Relaxed structures from a DFT study of H2 adsorbed on Rh(211) precovered with 2.2 (EtCp) per nm²

They can include metastable forms and reference structures, such as a clean host or a free molecule. Learned potentials proposed many of the starting structures, and made any amorphous part.

A slab (C28H38Rh120), relaxed in rev-vdW-DF2 with the first 60 atoms held:
186
Lattice="13.4753 0 0 -2.6951 13.2031 0 0 0 27.5" pbc="T T F"
Rh 6.738 0 6
Rh -0.27 1.32 6
Rh 6.199 2.641 6
Rh -0.808 3.961 6
Rh 5.66 5.281 6
Rh -1.347 6.601 6
Rh 5.121 7.922 6
Rh -1.887 9.242 6
Rh 4.582 10.562 6
Rh -2.426 11.883 6
Rh 2.156 0.44 6.778
Rh 8.624 1.76 6.778
Rh 1.617 3.081 6.778
Rh 8.085 4.401 6.778
Rh 1.078 5.721 6.778
Rh 7.546 7.042 6.778
Rh 0.539 8.362 6.778
Rh 7.007 9.682 6.778
Rh 0 11.002 6.778
Rh 6.468 12.323 6.778
Rh 11.05 0.88 7.556
Rh 4.043 2.2 7.556
Rh 10.511 3.521 7.556
Rh 3.504 4.841 7.556
Rh 9.972 6.161 7.556
Rh 2.965 7.482 7.556
Rh 9.433 8.802 7.556
Rh 2.426 10.122 7.556
Rh 8.894 11.443 7.556
Rh 1.887 12.763 7.556
Rh 0 0 8.334
Rh 6.468 1.32 8.334
Rh -0.539 2.641 8.334
Rh 5.929 3.961 8.334
Rh -1.078 5.281 8.334
Rh 5.39 6.601 8.334
Rh -1.617 7.922 8.334
Rh 4.851 9.242 8.334
Rh -2.156 10.562 8.334
Rh 4.312 11.883 8.334
Rh 8.894 0.44 9.112
Rh 1.887 1.76 9.112
Rh 8.355 3.081 9.112
Rh 1.347 4.401 9.112
Rh 7.816 5.721 9.112
Rh 0.808 7.042 9.112
Rh 7.277 8.362 9.112
Rh 0.27 9.682 9.112
Rh 6.738 11.002 9.112
Rh -0.269 12.323 9.112
Rh 4.312 0.88 9.89
Rh 10.78 2.2 9.89
Rh 3.773 3.521 9.89
Rh 10.241 4.841 9.89
Rh 3.234 6.161 9.89
Rh 9.702 7.482 9.89
Rh 2.695 8.802 9.89
Rh 9.163 10.122 9.89
Rh 2.156 11.443 9.89
Rh 8.624 12.763 9.89
Rh 6.72 0.003 10.663
Rh 13.191 1.318 10.656
Rh 6.186 2.638 10.662
Rh 12.656 3.956 10.655
Rh 5.643 5.277 10.667
Rh 12.111 6.604 10.663
Rh 5.106 7.918 10.657
Rh 11.577 9.24 10.661
Rh 4.572 10.556 10.655
Rh 11.033 11.879 10.665
Rh 2.134 0.436 11.421
Rh 8.606 1.779 11.421
Rh 1.604 3.064 11.411
Rh 8.071 4.39 11.427
Rh 1.054 5.717 11.398
Rh 7.524 7.036 11.422
Rh 0.523 8.38 11.42
Rh 6.993 9.664 11.411
Rh -0.014 10.993 11.426
Rh 6.445 12.318 11.396
Rh 11.048 0.888 12.196
Rh 4.044 2.197 12.195
Rh 10.51 3.523 12.183
Rh 3.509 4.829 12.201
Rh 9.97 6.171 12.213
Rh 2.962 7.493 12.199
Rh 9.435 8.798 12.193
Rh 2.426 10.126 12.184
Rh 8.899 11.43 12.199
Rh 1.885 12.772 12.216
Rh 13.468 0.007 13.028
Rh 6.46 1.322 13.025
Rh 12.924 2.65 13.027
Rh 5.922 3.952 13.03
Rh 12.387 5.282 13.021
Rh 5.383 6.607 13.029
Rh 11.851 7.924 13.022
Rh 4.84 9.25 13.03
Rh 11.312 10.555 13.028
Rh 4.302 11.881 13.017
Rh 8.871 0.405 13.668
Rh 1.31 4.421 13.676
Rh 7.789 5.711 13.669
Rh 0.786 7.009 13.67
Rh 6.7 11.021 13.674
Rh -0.299 12.315 13.667
Rh 1.816 1.768 13.808
Rh 7.209 8.367 13.812
Rh 8.302 3.061 13.899
Rh 0.219 9.664 13.888
Rh 10.25 4.825 14.435
Rh 3.191 6.154 14.406
Rh 2.16 11.432 14.44
Rh 8.581 12.753 14.403
Rh 4.227 0.879 14.486
Rh 10.733 2.154 14.481
Rh 3.691 3.525 14.484
Rh 9.622 7.478 14.482
Rh 2.652 8.761 14.484
Rh 9.087 10.124 14.477
C 1.89 1.853 15.957
C 8.266 2.312 15.985
C 8.261 3.744 16.025
C 7.299 8.453 15.964
C 0.179 8.916 15.973
C 0.145 10.347 16.007
H 7.383 1.68 16.094
H -0.691 8.265 16.077
H -0.763 10.939 16.132
H 4.895 10.872 16.075
C 2.933 0.848 16.242
H 0.844 1.66 16.221
H 7.366 4.352 16.162
C 8.342 7.445 16.248
H 6.254 8.263 16.234
H 10.227 12.27 16.241
C 9.632 1.861 16.316
C 2.512 3.162 16.266
C 9.622 4.219 16.347
H 4.798 5.686 16.279
C 1.553 8.495 16.315
C 7.928 9.76 16.266
C 1.491 10.851 16.347
C 10.459 3.019 16.535
H 1.914 4.033 16.546
H 8.092 6.425 16.535
C 2.349 9.672 16.549
H 7.34 10.635 16.547
H -0.014 13.031 16.526
C 4.153 1.523 16.579
C 3.892 2.972 16.623
C 9.566 8.118 16.576
C 9.309 9.568 16.616
H 9.831 0.873 16.737
H 1.765 7.518 16.756
H 12.396 3.837 16.941
H 9.777 5.099 16.982
H 1.616 11.734 16.983
H 4.998 1.073 17.107
H 10.413 7.666 17.099
C 4.52 10.898 17.112
H 12.279 2.086 17.155
H 3.992 11.856 17.242
C 11.742 3.034 17.322
H 5.796 3.614 17.331
C 4.528 5.373 17.308
H 4.149 8.764 17.256
H 11.213 10.205 17.331
C 9.959 11.973 17.276
C 3.598 9.711 17.389
C 4.736 3.872 17.489
H 3.479 5.662 17.488
C 10.154 10.472 17.476
H 8.913 12.271 17.455
H 5.377 10.891 17.803
H 5.153 5.947 18.01
H 10.591 12.551 17.97
H 4.521 3.603 18.543
H 3.283 9.735 18.453
H 9.93 10.218 18.532
C 11.494 3.226 18.827
H 10.976 4.176 19.024
H 10.87 2.415 19.23
H 12.443 3.235 19.383
H 2.228 4.202 20.628
H 2.104 3.623 21.089

A slab (C28H38Rh120), relaxed in rev-vdW-DF2 with the first 60 atoms held:
186
Lattice="13.4753 0 0 -2.6951 13.2031 0 0 0 27.5" pbc="T T F"
Rh 6.738 0 6
Rh -0.27 1.32 6
Rh 6.199 2.641 6
Rh -0.808 3.961 6
Rh 5.66 5.281 6
Rh -1.347 6.601 6
Rh 5.121 7.922 6
Rh -1.887 9.242 6
Rh 4.582 10.562 6
Rh -2.426 11.883 6
Rh 2.156 0.44 6.778
Rh 8.624 1.76 6.778
Rh 1.617 3.081 6.778
Rh 8.085 4.401 6.778
Rh 1.078 5.721 6.778
Rh 7.546 7.042 6.778
Rh 0.539 8.362 6.778
Rh 7.007 9.682 6.778
Rh 0 11.002 6.778
Rh 6.468 12.323 6.778
Rh 11.05 0.88 7.556
Rh 4.043 2.2 7.556
Rh 10.511 3.521 7.556
Rh 3.504 4.841 7.556
Rh 9.972 6.161 7.556
Rh 2.965 7.482 7.556
Rh 9.433 8.802 7.556
Rh 2.426 10.122 7.556
Rh 8.894 11.443 7.556
Rh 1.887 12.763 7.556
Rh 0 0 8.334
Rh 6.468 1.32 8.334
Rh -0.539 2.641 8.334
Rh 5.929 3.961 8.334
Rh -1.078 5.281 8.334
Rh 5.39 6.601 8.334
Rh -1.617 7.922 8.334
Rh 4.851 9.242 8.334
Rh -2.156 10.562 8.334
Rh 4.312 11.883 8.334
Rh 8.894 0.44 9.112
Rh 1.887 1.76 9.112
Rh 8.355 3.081 9.112
Rh 1.347 4.401 9.112
Rh 7.816 5.721 9.112
Rh 0.808 7.042 9.112
Rh 7.277 8.362 9.112
Rh 0.27 9.682 9.112
Rh 6.738 11.002 9.112
Rh -0.269 12.323 9.112
Rh 4.312 0.88 9.89
Rh 10.78 2.2 9.89
Rh 3.773 3.521 9.89
Rh 10.241 4.841 9.89
Rh 3.234 6.161 9.89
Rh 9.702 7.482 9.89
Rh 2.695 8.802 9.89
Rh 9.163 10.122 9.89
Rh 2.156 11.443 9.89
Rh 8.624 12.763 9.89
Rh 6.72 0.002 10.664
Rh 13.191 1.317 10.657
Rh 6.186 2.638 10.663
Rh 12.657 3.956 10.656
Rh 5.643 5.277 10.667
Rh 12.11 6.603 10.663
Rh 5.106 7.918 10.657
Rh 11.577 9.239 10.661
Rh 4.572 10.557 10.655
Rh 11.033 11.878 10.666
Rh 2.135 0.436 11.421
Rh 8.605 1.779 11.422
Rh 1.603 3.064 11.41
Rh 8.07 4.391 11.427
Rh 1.055 5.717 11.399
Rh 7.525 7.037 11.422
Rh 0.522 8.38 11.42
Rh 6.993 9.664 11.41
Rh -0.014 10.993 11.425
Rh 6.445 12.318 11.397
Rh 11.047 0.89 12.194
Rh 4.043 2.198 12.193
Rh 10.51 3.523 12.181
Rh 3.509 4.829 12.2
Rh 9.968 6.17 12.213
Rh 2.961 7.494 12.198
Rh 9.434 8.798 12.192
Rh 2.426 10.126 12.183
Rh 8.9 11.429 12.199
Rh 1.884 12.771 12.217
Rh 13.468 0.006 13.028
Rh 6.459 1.322 13.027
Rh 12.923 2.648 13.031
Rh 5.922 3.95 13.03
Rh 12.386 5.28 13.021
Rh 5.384 6.607 13.03
Rh 11.85 7.924 13.024
Rh 4.841 9.249 13.029
Rh 11.313 10.552 13.027
Rh 4.301 11.88 13.018
Rh 8.869 0.405 13.667
Rh 1.31 4.42 13.675
Rh 7.788 5.712 13.667
Rh 0.783 7.008 13.668
Rh 6.701 11.019 13.675
Rh -0.3 12.315 13.665
Rh 1.814 1.767 13.808
Rh 7.207 8.368 13.814
Rh 8.302 3.057 13.898
Rh 0.219 9.66 13.887
Rh 10.251 4.823 14.434
Rh 3.187 6.153 14.402
Rh 2.158 11.43 14.439
Rh 8.577 12.751 14.4
Rh 4.226 0.878 14.484
Rh 10.733 2.151 14.478
Rh 3.69 3.525 14.482
Rh 9.621 7.476 14.481
Rh 2.652 8.758 14.482
Rh 9.089 10.125 14.479
C 1.886 1.851 15.954
C 8.27 2.321 15.985
C 8.267 3.753 16.027
C 7.299 8.454 15.963
C 0.182 8.917 15.971
C 0.145 10.348 16.008
H 7.388 1.688 16.098
H -0.686 8.264 16.076
H -0.764 10.938 16.13
H 4.894 10.881 16.081
C 2.931 0.848 16.241
H 0.841 1.656 16.219
H 7.372 4.362 16.159
C 8.34 7.444 16.245
H 6.254 8.266 16.236
C 9.637 1.869 16.316
C 2.505 3.162 16.262
H 4.76 5.71 16.301
C 1.557 8.498 16.315
C 7.931 9.761 16.267
C 1.489 10.852 16.349
H 10.238 12.28 16.284
C 9.627 4.226 16.35
C 10.463 3.028 16.537
H 1.906 4.033 16.539
H 8.087 6.424 16.531
H 7.344 10.636 16.549
H -0.015 13.031 16.526
C 4.15 1.526 16.577
C 3.886 2.975 16.62
C 9.564 8.114 16.576
C 9.311 9.564 16.619
C 2.349 9.678 16.553
H 9.836 0.881 16.739
H 1.772 7.522 16.756
H 12.403 3.841 16.938
H 9.784 5.11 16.98
H 1.615 11.74 16.979
H 4.996 1.079 17.107
H 12.283 2.09 17.146
H 10.411 7.661 17.099
C 4.517 10.907 17.117
H 3.987 11.865 17.245
C 11.749 3.038 17.319
H 5.791 3.634 17.311
C 4.503 5.377 17.328
H 4.152 8.772 17.258
H 11.215 10.197 17.335
C 9.959 11.963 17.309
C 3.599 9.716 17.391
C 4.73 3.876 17.484
H 3.454 5.65 17.522
C 10.156 10.46 17.486
H 8.91 12.256 17.481
H 5.372 10.903 17.811
H 5.129 5.946 18.034
H 10.581 12.529 18.022
H 4.532 3.592 18.538
H 3.283 9.74 18.455
H 9.936 10.191 18.539
C 11.505 3.224 18.825
H 11.004 4.182 19.032
H 10.869 2.42 19.222
H 12.456 3.212 19.378
H 0.822 4.838 20.856
H 1.27 4.787 21.455
